DFT results

Crystal  Space group  Theory  Optical reflectance for 589 nm light [%]  Refractive index at 589 nm  Refractive index at 193 nm  Extinction coefficient κ (λ = 193 nm)
ZrTi3Co2Pb2  No. 6  GGA-PBEsol  53.66  3.661  1.148  2.460